Calculations on Zn4SiGe3O12 (R3) with DFT (r2SCAN) yield a mean electron effective mass of 0.28 m_e.
Calculations on ordered AlP₀.₄Sb₀.₆ (R3m, rhombohedral) with DFT (PBEsol) yield a mean electron effective mass of 0.15 m_e.
With vdW-DF-C09, we obtain for NaAgCd₂In₂S₆ (Pm, monoclinic) a mean electron effective mass of 0.13 m_e.
Calculations on Be₃ZnTeS₃ (R3m, rhombohedral) with optPBE-vdW yield a mean electron effective mass of 0.35 m_e.
With rVV10, we obtain for a 2D sheet of ScPS₄ (P1̄, triclinic) (2 ML) (remark: doubtful: the result may have an error that comes from the set-up or the analysis) a mean electron effective mass of 1.13 m_e.
Calculations on LiNbRhIn (F-43m) with DFT (r2SCAN) (remark: doubtful) yield a mean electron effective mass of 0.32 m_e.
With PBEsol+D3(BJ), we obtain for Cu₂Bi₂O₂SSe (P4mm, tetragonal) a mean electron effective mass of 0.18 m_e.
Calculations on K₂LiGaP₂ (Ibam, orthorhombic) with DFT (PBEsol) (remark: doubtful) yield a mean electron effective mass of 0.72 m_e.
Calculations on a 2D sheet of La₂PbI₂ (P3̄m1, trigonal) (number of layers: 1) with optB86b-vdW (remark: doubtful: the gap is so narrow that the bands may be inverted) yield a mean electron effective mass of 0.22 m_e.
Calculations on Al2SeSTe (Cc) with WC (remark: doubtful) yield a mean electron effective mass of 0.39 m_e.
Calculations on Cs2CaH4 (I4/mmm) with r2SCAN+rVV10 yield a mean electron effective mass of 0.64 m_e.
With r2SCAN+D3(BJ)-ATM, we obtain for MgCd₂STe₂ (Cm, monoclinic) a mean electron effective mass of 0.16 m_e.